Crystal & Case & Method & Remark & Adsorbate binding energy (negative = attractive) [eV] \\
\hline
Mo(N(CH3)2)4 adsorbed on Mo(321) precovered with 10.8 H per nm² & 1.67 nm² cell & optB88-vdW//rev-vdW-DF2 & the same calculation in rev-vdW-DF2 missed its lab check on clean surfaces & -2.80 \\